Simulation summary

- Zr2W3Si4 in Pnma, (100) surface: r²SCAN E_surf 2.1 J/m²
- orthorhombic intermetallic MgFeIr in Imma, (103) face: r²SCAN E_surf 1.9 J/m²
- tetragonal Be2GeP4Si in I-4, start: r²SCAN: G0W0 from r²SCAN minimum direct band gap E_g (G0W0 on r2SCAN) 2.14 eV, G₀W₀/r²SCAN gap difference E_g(direct) − E_g(fundamental) 0.32 eV
- rhombohedral SbScTe3 in R3m: r²SCAN+rVV10 computed smallest direct gap 0.82 eV
- MgHg2Se2S in Cmc21: HSE06+D3 atomic volume 26 Å³/atom
- rhombohedral AlCdSbTe in R3m, Zn incorporated on the Cd sublattice: the study of a defect (r²SCAN+rVV10, against HSE06's band edges) ΔH_f of the defect at E_F = E_VBM + E_g/2 in its most favorable growth limit -0.01 eV
- tetragonal GeIn2Te in I-42d: G0W0 from r²SCAN computed E_g,dir − E_g (G0W0, no excitonic effects) 0.00 eV
- monoclinic CO3Rb2 in P21/c: HSE06 computed smallest direct gap 5.31 eV
- monoclinic GeO4Sr2 in P21/c: r²SCANh net spin moment 0.0 μB per atom
- MgZn4S5 in I-4, ion: Mn2+, site: Zn: r²SCAN+U, scaled to measurement r²SCAN+U emission energy E_em of Mn²⁺ 2.216 eV
- Li2MnW2O8 in P-1: r²SCAN+U maximum local moment m_max 4.18 Bohr magnetons, μ_0M 0.00 T, FM stabilisation energy against the most favourable competing order -3 meV per magnetic atom
- tetragonal intermetallic BaMg2Hg9 in I41/amd: r²SCAN atomic volume 25 Å³/atom